PBEsol run on Tb₂MgGe₂ (No. 127) finished: bulk elastic modulus = 79 GPa
r2SCAN+rVV10 run on NaAlTe₂ (No. 122) finished: E_form = -0.81 eV per atom
r2SCAN-L run on Ba₃Ag₁₁ (No. 71) finished: volume per atom = 25.0 Å3/atom
r2SCAN+rVV10 run on MgCrN₂ (No. 166), neutral N-site vacancy (VN), N-rich finished: defect formation energy = 0.95 eV
r2SCAN+rVV10 run on AgSn₂Te₃ (No. 164), (011̄2) surface plane finished: E_vac − E_F = 4.68 eV
HSE06 run on Li8TaNb7O24 (R3) finished: calculated fundamental gap including spin–orbit effects = 5.51 eV
r2SCAN run on Hf₆Rh₇Al₁₆ (No. 225), (110) surface plane finished: γ_surf = 1.95 J/m^2
r2SCAN run on ScPtGe (No. 62), (201) surface plane finished: E_vac − E_F = 3.85 eV
r2SCAN run on Be₂Si₂As₃P (No. 5) finished: volume per atom = 18.4 Å3/atom
r2SCAN+rVV10 run on NdBiO₂Cl₂ (No. 129) finished: E_form = -2.47 eV per atom
r2SCAN run on scheelite hafnium germanate finished: energy separation to the next conduction band at the CBM = 0.80 eV, minimum VB1–VB2 splitting over states near the VBM = 0.00 eV, smallest principal effective mass of holes = 2.29 m_e, largest principal effective mass of holes = 29.14 m_e, energy separation between the VBM and the opposite-spin valence band edge = 0.00 eV, separation ΔE between the top valence band and the next lower band at the hole band edge = 0.00 eV
r2SCAN run on Na₃BiNi₂O₆ (No. 12) finished: calculated energy gap = 1.22 eV
r2SCAN+U run on BaSr3Ti4O12 (P4/mmm) finished: bulk elastic modulus = 184 GPa
r2SCAN run on Sc2Mg2Co (I4/mmm) finished: E_form = -0.19 eV per atom
r2SCAN run on Co2Sn3 (C2/c) finished: volume per atom = 19.0 Å3/atom
PBEsol run on ThCr2Si2-type SrCo₂Si₂ finished: ρ_calc = 5.46 g cm⁻³, signed distance to the hull of all other phases (positive above) = 18 meV per atom, total DOS at the Fermi energy = 0.38 per eV per atom